DFT results

When tetragonal TiPtCu2 in I4/mmm is calculated with PBEsol, the ρ(300 K) is 40.4 μΩ cm.